Calculated properties

CaRh2Ge2 [I4/mmm, No. 139], (1 0 1) surface plane, half a layer of Ca termination above Rh by r2SCAN meta-GGA => work function φ 3.46 eV
BaAg3Al2 [Cmcm, No. 63], (0 0 1) surface plane, half a layer of Al termination above BaAg3 by r2SCAN meta-GGA => work function φ 3.50 eV
Li2AgGe [R-3m], (10-11) surface, ending in half a plane of Li over Ag and Ag by r2SCAN meta-GGA => work function φ 3.35 eV
ordered LaPd2In0.5Ga0.5 [P-3m1, No. 164], (0001) surface plane, half a layer of Pd termination above In by r2SCAN meta-GGA => work function φ 4.07 eV
Sr3MgIrO6 [R-3c], (01-12) surface, ending in half a plane of O over half a plane of O and SrMg by r2SCAN meta-GGA => work function φ 3.87 eV
MgB2C2 [Cmce, No. 64], (0 0 1) surface plane, half a layer of Mg termination above BC3, B6C2 and BC3 by r2SCAN meta-GGA => work function φ 3.74 eV
Ti5Si [R32, No. 155], (01-12) surface plane, TiSi termination above Ti by r2SCAN meta-GGA => work function φ 3.81 eV
LaRhSn2 [Cmcm, No. 63], (1 5 0) surface plane, 2 Rh termination above Sn by r2SCAN meta-GGA => work function φ 3.87 eV
V7Sn [I4/mmm, No. 139], (0 0 1) surface plane, VSn termination above 2 V by r2SCAN meta-GGA => work function φ 3.99 eV
TaAs (tantalum arsenide) [I4_1md, No. 109], (1 0 1) surface plane, half a layer of As termination above Ta by r2SCAN meta-GGA => work function φ 4.69 eV
BaAuSn3 [I4mm], (101) surface, ending in Sn over Au by r2SCAN meta-GGA => work function φ 4.35 eV
CaGa2 [P6_3/mmc, No. 194], (10-12) surface plane, Ga termination above Ga and 2 Ca by r2SCAN meta-GGA => work function φ 3.28 eV
TaV4W [F-43m, No. 216], (1 0 0) surface plane, 2 V termination above W by r2SCAN meta-GGA => work function φ 3.48 eV
Mg6Pd [Cmcm], (001) surface, ending in half a plane of Mg over Mg2Pd by r2SCAN meta-GGA => work function φ 3.66 eV
Y3PTe2 [C2/m, No. 12], (0 0 1) surface plane, half a layer of Te termination above 3 Y by r²SCAN+rVV10 => work function φ 4.55 eV
Co2CrAl [Fm-3m, No. 225], (1 0 0) surface plane, CrAl termination above 2 Co by r2SCAN meta-GGA => work function φ 4.00 eV
Sr2Al [C2/m, No. 12], (1 0 0) surface plane, Sr termination above Sr and Al by r2SCAN meta-GGA => work function φ 2.72 eV
Y3Pd5 [Cmcm, No. 63], (1 1 0) surface plane, half a layer of Pd termination above Y by r2SCAN meta-GGA => work function φ 3.67 eV
omega-hafnium, (0001) surface plane, Hf termination above 2 Hf by r2SCAN meta-GGA => work function φ 3.26 eV [measured: Hf (hcp, P63/mmc): work function 3.6 eV (polycrystal)]
Mg6CrVO8 [P4/mmm, No. 123], (0 0 1) surface plane, Mg2O2 termination above MgVO2 by r2SCAN meta-GGA => work function φ 1.70 eV
La3SnN2 [Pmmn], (001) surface, ending in Sn over 2 La by r²SCAN+rVV10 => work function φ 2.87 eV
YIrO5 [C2/c, No. 15], (1 0 0) surface plane, O termination above O and YIrO by r2SCAN meta-GGA => work function φ 6.21 eV
Fe5Al2Si [I4/mmm, No. 139], (1 0 1) surface plane, Al termination above Fe and Fe by r2SCAN meta-GGA => work function φ 4.65 eV
SmZn2Al2 [I4/mmm], (112) surface, ending in Zn over SmAl2 by r2SCAN meta-GGA => work function φ 3.95 eV